Computed values

| compound | case | theory | remark | infrared intensity (per cell, field normal to the surface) [km/mol] |
|---|---|---|---|---|
| amorphous SiO2 surface with 4.1 OH groups per nm² | band of the Si-O stretch of OH bonded to Si (mixed with the bend of OH bonded to Si; motion of the slab's own bonds; the higher in wavenumber of 2 such; one mode per cell) at the reacting site before the step O-H* + SiMe2(NMe2)2 → O-SiMe(NMe2)2* + CH4, in-plane cell area of 1.5 nm² | r2SCAN+rVV10 | not checked against measurements; one small patch, and a learned potential made the glass | 1.9 |